Computed values

DFT-PBEsol run on LaSbO4 (I41/a) finished: enthalpy of formation = -2.36 eV atom⁻¹
DFT-PBEsol run on IrBaH6 (R-3m) finished: enthalpy of formation = -0.16 eV atom⁻¹
r2SCAN+rVV10 run on Sn4PbSeTe4 (I4mm) finished: enthalpy of formation = -0.34 eV atom⁻¹
PET-OMat-S (machine-learned potential) run on BeHgCdSe3 (Imm2) finished: enthalpy of formation = -0.46 eV atom⁻¹
PET-OMAD-S (machine-learned potential) run on Na4Pt2S2TeSe (Cm) finished: enthalpy of formation = -0.76 eV atom⁻¹
PET-MAD-S 1.6 (machine-learned potential) run on K3Lu3SeS5 (P31m) finished: enthalpy of formation = -2.11 eV atom⁻¹
DFT-r2SCAN run on Mn3HgS2Te2 (Cm) finished: enthalpy of formation = -0.70 eV atom⁻¹
DFT-r2SCAN run on Ta2W4Ti (R-3m) finished: enthalpy of formation = -0.04 eV atom⁻¹
TPSS run on CdNaRbSe2 (I-4m2) (remark: doubtful: it includes the strain energy of another functional's geometry) finished: enthalpy of formation = -0.97 eV atom⁻¹
rSCAN run on Cd4ZnS4Te (I-4) (remark: doubtful: it includes the strain energy of another functional's geometry) finished: enthalpy of formation = -0.75 eV atom⁻¹
DFT-r2SCAN run on In2Ga3AlP2As4 (P1) finished: enthalpy of formation = -0.45 eV atom⁻¹
MACE-MPA-0 (machine-learned potential) run on ZrNiGe (P-62m) finished: enthalpy of formation = -0.74 eV atom⁻¹
SCAN run on GeRu2O6 (P-31m) (remark: doubtful: it includes the strain energy of another functional's geometry) finished: enthalpy of formation = -1.27 eV atom⁻¹
DFT-r2SCAN run on CSi2 (C2/m) finished: enthalpy of formation = 0.23 eV atom⁻¹
MACE-MPA-0+D3(BJ) (machine-learned potential) run on Cs2RbIrO6 (Fm-3m) finished: enthalpy of formation = -1.22 eV atom⁻¹
optB88-vdW run on LaLu2F3At6 (Cm) (remark: doubtful: it includes the strain energy of another functional's geometry) finished: enthalpy of formation = -2.34 eV atom⁻¹
RPA@PBEsol run on Ni2Ir2GeSi (P4mm) (remark: doubtful: it includes the strain energy of another functional's geometry) finished: enthalpy of formation = -0.28 eV atom⁻¹
SevenNet-l3i5 (machine-learned potential) run on HfAu2Mg (P4/mmm) finished: enthalpy of formation = -0.57 eV atom⁻¹
DFT-PBEsol run on BaCsCO3F (P-6m2) finished: enthalpy of formation = -2.48 eV atom⁻¹
DFT-HSE06 run on RhRuBa2Si2 (P-4m2) (remark: doubtful: it relaxed to a cell whose proportions differ from the given one's by over 8%) finished: enthalpy of formation = -0.80 eV atom⁻¹
PET-MAD-S 1.6 (machine-learned potential) run on GaAuTe2 (P1) finished: enthalpy of formation = -0.21 eV atom⁻¹
MACE-MPA-0 (machine-learned potential) run on AlGa3PAs3 (Pmm2) finished: enthalpy of formation = -0.41 eV atom⁻¹
GAM run on MgCa3O4 (P-43m) finished: enthalpy of formation = -2.34 eV atom⁻¹
DFT-r2SCAN run on HfV2O4 (I41/amd) finished: enthalpy of formation = -2.86 eV atom⁻¹